We ran r2SCAN+rVV10 on the (110) surface of Mg2Cr2O7 (space group C2/m) (4.9 Å film) and found that its WF is 5.36 eV.